Calculated properties

Compound  Space group  System  Functional  Remark  Result
trigonal HfPt3S8  #164  +3% biaxial strain in the (0001) plane, other dimensions held  HSE06+D3(BJ)  -  calculated lowest direct bandgap 1.597 eV; strain energy 27.11 meV/atom; ⟨σ∥⟩ (tension positive) 7.535 GPa
ScInO3  Pmn21  -  r²SCAN+D3(BJ)-ATM  doubtful: it includes the strain energy of another functional's geometry  E_mix (ref. Sc2O3 and In2O3, both Pnma) 21.28 meV/atom
NaCdClBr2  P21/m  -  DFT-PBEsol  -  static dielectric constant κ 7.6
tetragonal Y3Au2In  #123  +2% biaxial strain in the (100) plane, other dimensions held  PET-OMat-S (machine-learned potential)  -  wavenumber of the lowest-lying optical phonon at the Brillouin zone centre (negative if imaginary) 38.06 cm⁻¹
triclinic Pt2Se2ClF3  #1  -  DFT-HSE06  -  calculated lowest direct bandgap 2.540 eV
monoclinic Cu2Ga2Se3Te  #5  -  SevenNet-l3i5 (machine-learned potential)  -  polycrystalline shear modulus in the Voigt-Reuss-Hill approximation 22.40 GPa; E_VRH 59.49 GPa; Poisson's ratio νH in the Hill approximation 0.328; longitudinal wave velocity of the polycrystalline aggregate 3.998 km s⁻¹; transverse sound velocity vt of the polycrystalline aggregate 2.024 km s⁻¹; Debye temperature ΘD from the average sound velocity 234.3 K
cubic Ca2AlAsO6  #225  -  DFT-PBEsol  -  bulk modulus B0 188 GPa
LaPtGe3  I4mm  +3% uniaxial strain along [001]  DFT-r2SCAN  without LO-TO splitting  highest Γ-point phonon frequency 225 cm⁻¹
tetragonal In2Ga2BSb5  #119  -  DFT-PBEsol  -  ΔEf 0.13 eV atom⁻¹
monoclinic GeSn4C  #8  at 4.5 GPa  DFT (LDA)  -  near-Fermi-level density of states (DOS, window half-width ≈ 0.2 eV) 0.131 states/eV per atom
orthorhombic GdLuCo2Si2  #74  -  MACE-MPA-0 (machine-learned potential)  -  mean atomic volume 17.3 Å³ per atom
Nb3MoCN2  Immm  -  r²SCAN+rVV10  -  ΔEf -0.90 eV atom⁻¹
orthorhombic Mg4NiRh  #65  -1% biaxial strain in the (010) plane  PET-OMat-S (machine-learned potential)  -  mean atomic volume 16.8 Å³ per atom
rhombohedral GeSb2Se4  #166  at 0.5 GPa  DFT-HSE06  -  calculated bandgap 0.34 eV
trigonal SnGe2STe2  #156  at 4 GPa  DFT-HSE06  -  calculated bandgap 0.53 eV
orthorhombic LaIr2B2  #70  -  DFT-PBEsol  -  room-temperature resistivity 45.0 μΩ·cm
half-Heusler lanthanum platinum bismuthide  -  -  PET-OMAD-S (machine-learned potential)  -  ΔEf -1.02 eV atom⁻¹
monoclinic Tl2HSBr  #11  +2% uniaxial strain along [100]  DFT (LDA)  -  calculated lowest direct bandgap 1.658 eV
rhombohedral ordered Rb1.5Na1.5As  #166  -  SevenNet-l3i5 (machine-learned potential)  -  ΔEf -0.30 eV atom⁻¹
rhombohedral BiAsSe3  #160  at 3 GPa  rVV10  -  mean atomic volume 25.4 Å³ per atom
hexagonal MnSn  #191  -  DFT-r2SCAN  -  wavenumber of the lowest-lying optical phonon at the Brillouin zone centre (negative if imaginary) 92.92 cm⁻¹
monoclinic V6C3N2  #12  on the lattice of Ti6C3N2  r²SCAN+SOC  -  near-Fermi-level density of states (DOS, window half-width ≈ 0.4 eV) 0.693 states/eV per atom
AgPdP  F-43m  -  SCAN  -  mean atomic volume 16.6 Å³ per atom
B19 MoRh  Pmma  -  DFT-r2SCAN  -  cell parameter a 4.410 Å; lattice constant b 2.738 Å; lattice constant c 4.813 Å; crystal density 11.36 g cm⁻³; average nearest-neighbor distance 2.702 Å; shortest distance between rhodium and a neighbouring atom 2.702 Å